* Y₃Mg₂Ru [Cmmm]: optB86b-vdW crystal density 4.74 g/cm³, E_compound − E_competing phases 17 meV per atom, DOS at E_F 0.62 per eV per atom
* CrPd₂Cu [P4/mmm]: r2SCAN meta-GGA crystal density 9.74 g/cm³, E_compound − E_competing phases -2 meV per atom, cohesive energy E_c 4.04 eV per atom, DOS at E_F 0.60 per eV per atom
* BaPd₅Ge₃ [Cmcm]: r2SCAN meta-GGA crystal density 8.71 g/cm³, E_compound − E_competing phases -18 meV per atom, cohesive energy E_c 4.45 eV per atom, DOS at E_F 0.40 per eV per atom
* Cs₃Tl(SO₄)₂ [P3̄m1]: r2SCAN meta-GGA crystal density 4.72 g/cm³, E_compound − E_competing phases 20 meV per atom, cohesive energy E_c 4.17 eV per atom
* Ca₃In₂O₆ [Pmc2₁]: r2SCAN meta-GGA crystal density 5.08 g/cm³, E_compound − E_competing phases 30 meV per atom, cohesive energy E_c 5.14 eV per atom
* Er4GeTe3 [Cmmm]: r2SCAN meta-GGA crystal density 8.49 g/cm³, E_compound − E_competing phases 6 meV per atom, DOS at E_F 0.35 per eV per atom
* Ti4CO5 [C2/m]: r2SCAN meta-GGA crystal density 4.34 g/cm³, E_compound − E_competing phases 51 meV per atom, cohesive energy E_c 6.80 eV per atom, DOS at E_F 0.38 per eV per atom
* ZnBe₂Te₃ [Cc]: r2SCAN+rVV10 crystal density 5.32 g/cm³, E_compound − E_competing phases 8 meV per atom, cohesive energy E_c 3.29 eV per atom
* Ca₃Cr₂Si₄O₁₄ [C2/c]: r2SCAN meta-GGA crystal density 3.51 g/cm³, E_compound − E_competing phases 55 meV per atom, cohesive energy E_c 6.14 eV per atom
* Mg₃In [P6₃/mmc]: r2SCAN meta-GGA crystal density 3.53 g/cm³, E_compound − E_competing phases -7 meV per atom, cohesive energy E_c 1.99 eV per atom, DOS at E_F 0.43 per eV per atom
* Y3Pt [Pnma]: r2SCAN meta-GGA crystal density 6.84 g/cm³, E_compound − E_competing phases -7 meV per atom, cohesive energy E_c 5.27 eV per atom, DOS at E_F 0.97 per eV per atom
* Ra₂Mn(OH)₆ [P2₁/c]: r2SCAN+U crystal density 5.83 g/cm³, E_compound − E_competing phases -19 meV per atom
* Y2CTe [P63/mmc]: HSE06 hybrid DFT crystal density 5.93 g/cm³, E_compound − E_competing phases -36 meV per atom
* Ba2Pt [R-3m]: r2SCAN meta-GGA crystal density 5.65 g/cm³, E_compound − E_competing phases -38 meV per atom, cohesive energy E_c 3.97 eV per atom, DOS at E_F 0.46 per eV per atom
* CaCo₂Si₃ [I4/mmm]: r2SCAN meta-GGA crystal density 4.47 g/cm³, E_compound − E_competing phases 151 meV per atom, cohesive energy E_c 4.62 eV per atom, DOS at E_F 0.51 per eV per atom
* Li₃Ta₁₂O₃₁ [Pm]: r2SCAN meta-GGA crystal density 7.60 g/cm³, E_compound − E_competing phases 61 meV per atom, cohesive energy E_c 7.07 eV per atom, DOS at E_F 0.01 per eV per atom
* Mg₆Se₅S [C2/m]: r2SCAN meta-GGA crystal density 3.98 g/cm³, E_compound − E_competing phases 18 meV per atom, cohesive energy E_c 3.65 eV per atom
* ScMoGe [Pnma]: r2SCAN meta-GGA crystal density 6.77 g/cm³, E_compound − E_competing phases -5 meV per atom, cohesive energy E_c 5.12 eV per atom, DOS at E_F 0.45 per eV per atom
* TiS₃ [P2₁/m]: rev-vdW-DF2 crystal density 3.25 g/cm³, E_compound − E_competing phases -40 meV per atom; vs measured: density 3.22 g/cm³ (pycnometry)
* Pd2Te [Cmc21]: r2SCAN meta-GGA crystal density 10.15 g/cm³, E_compound − E_competing phases 64 meV per atom, cohesive energy E_c 3.77 eV per atom, DOS at E_F 0.49 per eV per atom
* SnS2 [P42/mnm]: r2SCAN meta-GGA crystal density 4.31 g/cm³, E_compound − E_competing phases 179 meV per atom, cohesive energy E_c 3.37 eV per atom, DOS at E_F 0.05 per eV per atom; vs measured: SnS2 (P-3m1): cohesive energy 3.49 eV per atom (heats of formation); SnS2 (berndtite, P-3m1): density 4.5 g/cm³ (synthetic)
* quadruple perovskite TmCu3Mn4O12 [Im-3]: r2SCAN meta-GGA crystal density 6.82 g/cm³, E_compound − E_competing phases 10 meV per atom, DOS at E_F 0.20 per eV per atom
* ordered Ga₀.₇₅Al₀.₂₅N [Cm]: r2SCAN meta-GGA crystal density 5.45 g/cm³, E_compound − E_competing phases 4 meV per atom, cohesive energy E_c 4.80 eV per atom
* La₂PtO₄ [I4/mmm]: r2SCAN meta-GGA crystal density 8.50 g/cm³, E_compound − E_competing phases 78 meV per atom, cohesive energy E_c 6.33 eV per atom